According to MACE-MPA-0 (machine-learned potential), Rb5Li3O4 (P-43m) (remark: doubtful: the cell and its end members may not have kept one structure) has a ΔE_mix vs. Fm-3m Li2O and Fm-3m Rb2O of 384.8 meV atom⁻¹.